Calculated properties

| Crystal | Space group | Method | Remark | Result |
|---|---|---|---|---|
| barium calcium oxide BaCaO2 | Pmma | rigid-ion Morse (force field) | doubtful: the cell and its end members may not have kept one structure | energy of mixing from BaO and CaO in the P63/mmc structure 177.7 meV/atom |
| RhPt3 | P4/mmm | DFT (PBEsol) | - | resistivity from phonons at 300 K (in the basal plane) 9.375 μΩ cm; resistivity from phonons at 300 K (along c) 10.61 μΩ cm; electron-phonon coupling constant λ 0.516; electrons' mean free path at 300 K 4.516 nm |